{"compound": "2H-MoSe2", "space_group": "#194", "method": "LDA", "computed largest eigenvalue gap in the neighborhood of the Fermi level [eV]": 0.791, "computed E_gap (HOMO-LUMO) [eV]": 0.791, "measured": "band gap 1.1 eV (2H, bulk, indirect)"}
{"compound": "L11 PtCu", "space_group": "R-3m", "system": "(10-10) surface, 3.9 Å film", "method": "CHGNet 0.3.0 (machine-learned potential)", "γ_surf [J m⁻²]": 1.2}
{"compound": "Pt2GeSi", "system": "(100)-oriented film, film thickness ca. 7 Å, Miller indices {110} referred to the underlying tetragonal lattice", "method": "PBE", "density of electronic states g(E) within roughly 0.2 eV on either side of the Fermi level [states/eV per atom]": 0.270}
{"compound": "TaVC2", "space_group": "#166", "method": "PET-MAD-S 1.6 (machine-learned potential)", "V/N [Å³/atom]": 10}
{"compound": "VHfO4", "space_group": "#65", "system": "Vac_O[0] defect (next to 2 Hf and 1 V), periodic cell with 24 atoms", "method": "PBEsol", "average outward displacement of the defect's nearest neighbors [angstrom]": 0.123, "greatest distance moved by any host atom [angstrom]": 0.229}
{"compound": "rutile VO2", "system": "(100) face, 4.5 Å thin film", "method": "r2SCAN", "density of electronic states g(E) within roughly 0.2 eV on either side of the Fermi level [states/eV per atom]": 0.334, "spin polarisation near the Fermi level [%]": 100, "maximum local spin moment [μB]": 1.088}
{"compound": "SnGeSiN4", "space_group": "#9", "system": "Nb_Sn defect, 1 of 4 replaced", "method": "PBE", "computed largest eigenvalue gap in the neighborhood of the Fermi level [eV]": 1.569, "computed E_gap (HOMO-LUMO) [eV]": 0.000}
{"compound": "baddeleyite-type HfO2", "system": "N_O defect (4-fold site), 12.5% N doping", "method": "r²SCAN+rVV10", "total magnetic moment per cell [μB]": 1, "maximum local spin moment [μB]": 0.516}
{"compound": "AlGaIn2O6", "space_group": "#187", "system": "H_i[0] defect, periodic cell with 30 atoms", "method": "PBEsol", "greatest distance moved by any host atom [angstrom]": 0.394}
{"compound": "CdTl2GeTe4", "space_group": "#121", "system": "(100) face, 12.5 Å thin film", "method": "PBEsol", "ionisation energy [eV]": 5.1}
{"compound": "SnGe2O6", "space_group": "#5", "method": "rigid-ion Morse (force field)", "V/N [Å³/atom]": 18}
{"compound": "In4TeSe2S", "space_group": "P3m1", "system": "N substituting for S, 1 in 4", "method": "PBE+D3(BJ)", "a-axis length [angstrom]": 4.042, "unit-cell parameter c [angstrom]": 16.29, "average distance from the dopant site to its 3 nearest neighbors [angstrom]": 2.165, "change in cell volume per atom [%]": -3.046}